Computed values

With r2SCAN on HSE06 geometries, we obtain for O at the C position in 4H-CSi (P6$_{3}$mc) (4H polytype, charge +1, spin 1/2, on the hexagonal site of C, about Cs symmetry, nucleus: Si with 4 C at 1.87 to 1.89 Å, 2.89 Å from the atom with the most spin, mean of 2 alike) a net spin on the atom (in its Voronoi cell) of 0.027 electrons.

Calculations on an N atom (bonded to 3 C) of gaseous 1-dimethylamino-2-propanol (Hdmap) (isolated molecular species) with r2SCAN ΔSCF on r2SCAN+rVV10 geometries yield a core-level N 1s binding energy (from the vacuum level, calibrated to one measured line) of 404.95 eV, a core-level N 1s binding-energy shift (relative to N bonded to 3 H in gaseous NH3) of -0.57 eV, an initial-state part of the N 1s shift (relative to N bonded to 3 H in gaseous NH3) of 0.89 eV and a final-state (screening) part of the N 1s shift (relative to N bonded to 3 H in gaseous NH3) of -1.46 eV.